Crystal	Space group	Method	Theoretical electronic gap Eg in the Hubbard-I treatment, where it is closed or a 4f state defines it [eV]
Ruddlesden–Popper Na2Eu2Ti3O10	-	PBEsol with Hubbard-I f levels	2.1
Sm4Tl3Si2	Cmmm	PBEsol with Hubbard-I f levels	0.0
Eu(OH)2Br	No. 11	PBEsol with Hubbard-I f levels	3.0
YbPO4	No. 141	PBEsol with Hubbard-I f levels	4.1